Simulation summary

PBEsol with a finer k-mesh on r²SCAN+rVV10 geometries gives a shorted capacitor of wurtzite Al0.67Sc0.33N (0001) between Ti-ended TiN(111) electrodes (8 cation planes thick, ordered alloy with zigzag chains of the rarer cation, rock-salt TiN strained to fit the film, abrupt single-domain model, with Sc in place of all the outermost cations at its top interface, polarized away from the top interface) (remark: the same calculation in HSE06 missed its lab check; the electrode is strained by up to 5.6%; carriers spilled into the film in r2SCAN+rVV10, so barriers and fields reflect a pinned band edge, not the interface) an electron Schottky barrier height with polarization pointing away from the interface of -0.59 eV, an n-type Schottky barrier with polarisation pointing towards the interface of 1.63 eV, a hole SBH at the interface on the tail side of the polarization vector of 3.65 eV and a p-type SBH (polarization into the interface) of 1.43 eV.
HSE06 on r²SCAN geometries predicts that a Zn atom (bonded to 4 O; 3.64 Å from the defect) at an O vacancy with one H 2.5 Å away (charge -1; as H on metal; the missing O was bonded to 2 In and 2 Zn; the metals nearest to the vacant site are In at 1.6 Å, In at 1.9 Å, In at 2.5 Å, Zn at 2.5 Å and Zn at 2.8 Å) in amorphous oxide with a metal composition of In:Ga:Zn = 5:1:6 (remark: such values missed their lab check; a learned potential made the glass; it may ionize in a larger cell; metals trap two of the electrons, and in HSE06 such forms are almost never as stable as charge +1; includes a lasting rearrangement of the glass) has a ⁶⁷Zn C_Q of 14.3 MHz.
transition-state theory on HSE06-D3(BJ)//r²SCAN+rVV10 with a ωB97M-V cluster correction predicts that the etch step (*Ge)(*Si)GeCl2 + Cl(g) → (*Ge)GeCl3 + *Si• (Cl• breaking the Ge-Si back bond, from the Ge side; once the site has reacted with 1 Cl2) on Si0.5Ge0.5(100)-(2×1) with one Cl per dimer atom (at a site where one Ge atom starts bonded to Cl at 2.18, Cl at 2.27, Si at 2.44, Ge at 2.53 Å, 1.22 nm² cell) (remark: r2SCAN+rVV10 missed its lab check on barriers; includes the strain of a crowded layer; one random arrangement of the alloy; semilocal DFT tends to lower or remove radicals' barriers; the path was followed in a higher electronic state; the saddle may be that of another motion) has a log10(k/s⁻¹) from the adsorbed state at 25 °C of 8.4 and a log10(k/s⁻¹) from the adsorbed state at 250 °C of 10.1.
HSE06 on r²SCAN geometries predicts that a Zn atom (bonded to 5 O; 2.13 Å from the defect) at an O vacancy holding one H (charge -1; as H on metal; the missing O was bonded to 2 In, 1 Ga and 1 Zn; nearest metals In at 2.1 Å, Zn at 2.1 Å, Ga at 2.3 Å, In at 2.9 Å and Ga at 3.4 Å) in amorphous In-Ga-Zn oxide (In:Ga:Zn = 2:3:1) (remark: such values missed their lab check; a learned potential made the glass; it may ionize in a larger cell; metals trap two of the electrons, and in HSE06 such forms are almost never as stable as charge +1) has a ⁶⁷Zn C_Q of -15.8 MHz.
DFT-HSE06 predicts that Ca_i diffusion in zinc-blende aluminum arsenide (path: the lowest for long-range travel, charge +2) (remark: not checked against measurements) has a lowest principal value of the migration dipole tensor, P_saddle − ⟨P_ground⟩ with the ground state averaged over its orientations (positive when it dilates the lattice) of -5.9 eV, a second-largest eigenvalue of the migration dipole tensor P_sad − ⟨Pgs⟩, ground state averaged over its orientations, positive sign for dilation of 7.9 eV and a highest principal value of the activation elastic dipole tensor (saddle point minus orientation-averaged ground state, positive for expansion) of 7.9 eV.
r²SCAN+rVV10 predicts that a substrate-free (01-11) slab of 6 cation planes cut from hexagonal La2O3 (space group P-3m1) (1 units of 2 N in place of 3 O on every face per 55 Å² cell, 2×1, Miller indices referred to a 3.9 × 3.9 × 6.1 Å cell) (remark: not checked against measurements) has a specific surface energy (mean of both faces, relative to the crystal and free NH3 and H2O at 0 K) of 3.06 J/m², an energy relative to the bulk hexagonal (P-3m1) phase and free NH3 and H2O at 0 K of 871.7 meV per cation, a ΔE_rxn for the bare film reacting with NH3 to release H2O, per 3 O exchanged for 2 N (negative = exothermic) of 7.276 eV, an absolute difference in E_vac between the top and bottom surfaces of 0.00 eV and an ionization energy shift with respect to the bare film (referenced to the bulk band edge, average of both faces) of -0.79 eV.
PBEsol on HSE06 geometries predicts that Mo on Si's site in 4H-SiC [P63mc] (4H polytype, charge -1, spin 3/2, on the quasi-cubic site of Si, about Cs symmetry, nucleus: Mo with 4 C at 2.05 to 2.09 Å, part of the defect and with the most spin) has a Voronoi atomic spin population ρ of 1.685 electrons.
DD-PBE0 on HSE06 geometries predicts that Ga on Sn's site next to Nb on Sn's site in rutile SnO2 [P42/mnm] (charge +1, spin 1/2, about Cs symmetry, nucleus: Nb with 6 O at 1.86 to 2.09 Å, part of the defect, 4.81 Å from the atom with the most spin) (remark: not checked against measurements) has an eQV_zz/h of the ⁹³Nb nucleus of 49.7 MHz.
harmonic transition-state theory on rev-vdW-DF2 predicts that the reaction SiH3N(CH3)2* → N(CH3)2* + SiH3* on Si-terminated C54-TiSi2(111) precovered with 3.9 (Cp) per nm² (1.82 nm² cell) (remark: this method missed its lab check on clean surfaces' barriers; it may split as it lands; the layer has a lower arrangement that the search missed; the surface itself rearranges; the layer rearranges into a higher form than its reference, and a lower one may exist; getting through the layer probably has a higher barrier; may be too fast, as any rise to the separated fragments isn't counted) has a log₁₀ of the forward rate constant kf (s⁻¹) at 200 °C of -1.3, a log₁₀ of the forward rate constant kf (s⁻¹) at 300 °C of 0.6 and a log₁₀ of the forward rate constant kf (s⁻¹) at 400 °C of 1.9.
r²SCAN + harmonic transition-state theory predicts that F_i diffusion in CNTi2 [#141] (F on the N site with that atom kicked out in the ground state, along the fastest diffusion direction, [001], HF and H2 at 1 bar each, assuming a dilute solution and no compound formation) (remark: not checked against measurements; the lowest interstitial has a host atom off its site, which may take a high barrier to reach; in the undisturbed crystal it would dissolve less, bind to vacancies much more strongly and perhaps move faster; reaching this path from the most stable site may cost more) has a log₁₀[Φ/(atoms m⁻¹ s⁻¹)] at 100 °C of -62.9, a log₁₀[Φ/(atoms m⁻¹ s⁻¹)] at 400 °C of -27.1 and a log₁₀[Φ/(atoms m⁻¹ s⁻¹)] at 800 °C of -10.4.
LAK on r²SCAN geometries predicts that an O atom (bonded to 3 Ga; 2.95 Å from the defect) at interstitial H (charge +1; as a hydroxyl; nearest metals Ga at 2.4 Å, Ga at 2.4 Å, Ga at 2.6 Å, Ga at 2.7 Å and Ga at 3.4 Å) in a-Ga2O3 (remark: such values missed their lab check; a learned potential made the glass) has a NQCC C_Q for ¹⁷O of 5.83 MHz.
HSE06 ΔSCF on r²SCAN+rVV10 geometries gives a Si atom (bonded to O and 3 C) of intact adsorbed SiMe3(OH) on amorphous HfO2 with a surface OH density of 6.7 nm⁻² (surface concentration Γ = 0.84 nm⁻²) (remark: its lab check passed, but had no case like this; one small patch, and a learned potential made the glass) a Si 2p3/2 core ionization energy (relative to the vacuum level of the surface with no adsorbate, calibrated using one experimental peak) of 105.82 eV.